{"formula": "orthorhombic BaGdFe2O5", "sg": "Pmma", "xc": "hybrid DFT (HSE06)", "calculated lowest direct bandgap [eV]": 1.95}